Simulation summary

CaCu3O4 (space group Pm-3n) by r2SCAN+U+rVV10 => density 5.76 g/cm³, energy above competing phases -15 meV/atom